formula & case & functional & remark & result \\
\hline
m-HfO$_2$ & Sr-on-Hf substitution next to the Li interstitial ($\mathrm{Sr_{Hf}}$–$\mathrm{Li_{i}}$), charge -1, atom: O with 1 Li at 1.92 Å, 3 Hf at 2.15 to 2.24 Å and 1 Sr at 2.51 Å, 1.9 Å from the defect & HSE06 ΔSCF on r2SCAN geometries & such values missed their lab check & ΔE$_B$(O 1s) relative to the same site in the perfect lattice -0.51 eV; O 1s core-level shift with respect to the site-averaged pristine bulk value -0.25 eV \\
Sn-doped antipolar orthorhombic Pbca Hf$_{0.5}$Zr$_{0.5}$O$_2$ with 6.25% of the cation sites occupied by Sn & in-plane cell vectors of the polar phase's (001) plane scaled by +2% biaxial strain, own orientation of lowest energy, one special quasi-random Hf$_{15}$Zr$_{15}$Sn$_2$O$_{64}$ cell & PBEsol & not checked against measurements & smallest of the three pseudocubic lattice parameters 4.926 Å; second-longest pseudocubic lattice parameter 5.133 Å; longest pseudocubic lattice parameter 5.353 Å \\